DFT results

Compound & Space group & Method & Permittivity at 633 nm (ε1) & Permittivity at 633 nm (ε2) \\
\hline
Y₃NiRh₂ & P4/mmm, no. 123 & r2SCAN meta-GGA & -4.0 & 9.3 \\
CaIrP & Pmc2₁, no. 26 & r2SCAN meta-GGA & 4.7 & 9.3 \\
LaFeB & P4/nmm, no. 129 & r2SCAN+rVV10 & -2.7 & 17 \\
ThCr₂Ge₂ & I4/mmm, no. 139 & r2SCAN meta-GGA & 14 & 23 \\